{"compound": "alpha-Al2O3", "space_group": "R-3c", "system": "interstitial Ta, charge -1, spin 1, about C1 symmetry, nucleus: Al with 6 O at 1.82 to 1.98 Å, 5.03 Å from the atom with the most spin", "method": "PBEsol on HSE06 geometries", "remark": "this charge is never the stable one; the ground state is unsure; the isotropic part lacks core polarization", "isotropic ²⁷Al hyperfine coupling a [MHz]": 12.6, "axial ²⁷Al hyperfine coupling b (A∥ = a + 2b) [MHz]": 0.68}